DFT results

- Ga3Co2 [I4/mmm]: r²SCAN atomic volume 13.9 Å³ per atom
- TeS2 [P-3m1]: r2SCAN+D4 atomic volume 24.7 Å³ per atom
- AlZnAgO3 [P1]: r²SCAN atomic volume 11.3 Å³ per atom
- Sc2PdO4 [P21/c]: r²SCAN atomic volume 11.6 Å³ per atom
- Al2Sn3N4 [P-3m1]: r2SCAN+rVV10 atomic volume 14.5 Å³ per atom
- niobium monofluoride [P31]: r²SCAN atomic volume 15.6 Å³ per atom
- LaBaO2 [R-3m]: r²SCAN atomic volume 22.2 Å³ per atom
- Zr3GaN5 [Cm]: r²SCAN atomic volume 12.2 Å³ per atom
- MnYSr2O5 [Pnma]: r2SCAN+U atomic volume 13.9 Å³ per atom
- WCoN2 [Cmcm]: r²SCAN atomic volume 9.8 Å³ per atom
- W2BaO7 [P21/c]: r²SCAN atomic volume 14.7 Å³ per atom
- TiRhYO5 [Pbam]: r²SCAN atomic volume 11.3 Å³ per atom